First-principles data

- Fe in place of Ti paired with a vacancy of O at the 180° domain wall on (100) in tetragonal BaTiO3, with a and b clamped to SrTiO3, charge +1, defect at (0.5, 0.5, 0.5) and (0.5, 0, 0.5) of the non-polar parent's cell, one defect per 65 Å² of wall: r2SCAN+rVV10 distance from Fe to its nearest bonded neighbour at the lowest-energy domain-wall site 1.88 Å, net atomic charge of Fe from Bader analysis, most stable site at the DW 1.71 e, magnetic moment of Fe (at its best place at the wall) 3.92 μB, minimum bond length at Fe in the domain where the defect is lowest in energy 1.88 Å, q_Bader(Fe) in the preferred domain 1.71 e, magnetic moment of Fe (in its preferred domain) 3.91 μB